Q: What does HSE give for H interstitial close to the Si(111)/Si3N4 interface (distance to interface 1 = 0.6 Å, in a-Si3N4, CN(N) = 1 at q = +1, CN(Si) = 1 at q = -1) (remark: one site in one model; a metastable level; its rebonding leaves an atom further out short of a bond; this method missed its lab check)?
A: The (0/-1) charge transition level above the Si VBM is 0.62 eV, the (0/-1) charge transition level below the CBM of Si is 0.50 eV, the (0/-1) charge transition level above the VBM of amorphous Si3N4 is 2.11 eV and the EC − Et (0/-1, a-Si3N4) is 2.33 eV.

Q: What does HSE give for interstitial H near the interface of HfO2/SiO2 on Si(110) (6.5 Å into the Si from interface 1, the upper (110) face of Si against SiO2, bonded to 2 Si at charge +1, bonded to 1 Si at charge -1) (remark: one site in one model; a metastable level; this method missed its lab check)?
A: The (0/-1) charge transition level above the Si VBM is 0.58 eV, the (0/-1) charge transition level below the CBM of Si is 0.54 eV, the (0/-1) charge transition level above the VBM of amorphous SiO2 is 4.14 eV, the EC − Et (0/-1, a-SiO2) is 3.34 eV, the (0/-1) charge transition level above the VBM of amorphous HfO2 is 3.45 eV and the EC − Et (0/-1, a-HfO2) is 2.10 eV.

Q: What does r²SCAN give for H interstitial close to the Si(111)/SiO2 interface (9.0 Å from interface 2 into the Si, q = +1: bonded to 2 Si, q = -1: bonded to 1 Si) (remark: one site in one model; the same calculation in HSE06 missed its lab check)?
A: The (+1/-1) charge transition level above the Si VBM is 0.59 eV.

Task: estimate the HSE result for a single Si vacancy in the near-interface region of Si2N2O on (001)-oriented Si (5.2 Å into Si from interface 1, 4-fold Si-coordinated site) (remark: one site in one model; a nearby site is lower; a lower state of another sort isn't counted; this method missed its lab check).
Answer: (0/-1) charge transition level above the Si VBM 0.97 eV, (0/-1) charge transition level below the CBM of Si 0.15 eV, (0/-1) charge transition level above the VBM of amorphous Si2N2O 2.46 eV and EC − Et (0/-1, a-Si2N2O) 2.55 eV

Task: estimate the r²SCAN result for N substituting for Si near the interface between Si4O5N2 and Si(001) (at a depth of 3.9 Å in the Si from interface 1) (remark: one site in one model; one charge is only metastable; the same calculation in HSE06 missed its lab check).
Answer: (+1/0) charge transition level above the Si VBM -0.08 eV